Calculated properties

crystal  space group  theory  density of states within about 0.4 eV of the Fermi level [states/eV per atom]
BaFeSi3  I4mm  HSE06  0.538